Formula; Space group; Method; Result
tetragonal Zr₂CuGa₂; P4/mbm, no. 127; r²SCAN; worst-axis resistivity scaling figure of merit ρ_0 × λ 38.0 ×10⁻¹⁶ Ω m²
BaMg4Zn; Pmma; r²SCAN; worst-axis resistivity scaling figure of merit ρ_0 × λ 45.7 ×10⁻¹⁶ Ω m²
tetragonal Fe₂PtGa; P4/mmm, no. 123; r²SCAN; "worst-axis resistivity scaling figure of merit ρ_0 × λ 14.7 ×10⁻¹⁶ Ω m²; transport spin polarisation 22 %"
monoclinic YNi₉Si₃; C2/m, no. 12; r²SCAN; worst-axis resistivity scaling figure of merit ρ_0 × λ 18.3 ×10⁻¹⁶ Ω m²
rhombohedral La₃MgPd₈; R3m, no. 160; r²SCAN; worst-axis resistivity scaling figure of merit ρ_0 × λ 39.3 ×10⁻¹⁶ Ω m²
orthorhombic Yb₂Ga; Pnma, no. 62; r²SCAN; worst-axis resistivity scaling figure of merit ρ_0 × λ 36.4 ×10⁻¹⁶ Ω m²
orthorhombic Mg₈Au₂In₃; Cmmm, no. 65; r²SCAN; worst-axis resistivity scaling figure of merit ρ_0 × λ 18.9 ×10⁻¹⁶ Ω m²
LaNi2Ir; R-3m; r²SCAN; worst-axis resistivity scaling figure of merit ρ_0 × λ 43.1 ×10⁻¹⁶ Ω m²
tetragonal Y₂PdGa₁₂; P4/nbm, no. 125; r²SCAN; worst-axis resistivity scaling figure of merit ρ_0 × λ 49.7 ×10⁻¹⁶ Ω m²
Hf2PdGa; Amm2; r²SCAN; worst-axis resistivity scaling figure of merit ρ_0 × λ 21.9 ×10⁻¹⁶ Ω m²
orthorhombic FeSbTe; Pmn2₁, no. 31; r²SCAN; worst-axis resistivity scaling figure of merit ρ_0 × λ 209 ×10⁻¹⁶ Ω m²
tetragonal PtAu₂Zn₃; P4/mmm, no. 123; r²SCAN; worst-axis resistivity scaling figure of merit ρ_0 × λ 10.7 ×10⁻¹⁶ Ω m²
hexagonal LaIr₆Ge₃Si; P-6m2, no. 187; r²SCAN; worst-axis resistivity scaling figure of merit ρ_0 × λ 28.7 ×10⁻¹⁶ Ω m²
monoclinic Y₆CuSe₅; C2/m, no. 12; r²SCAN; worst-axis resistivity scaling figure of merit ρ_0 × λ 41.6 ×10⁻¹⁶ Ω m²
rhombohedral Ag₇SnSe₆; R3, no. 146; r²SCAN; worst-axis resistivity scaling figure of merit ρ_0 × λ 80.7 ×10⁻¹⁶ Ω m²
TiNb6In2; C2/m; r²SCAN; worst-axis resistivity scaling figure of merit ρ_0 × λ 28.5 ×10⁻¹⁶ Ω m²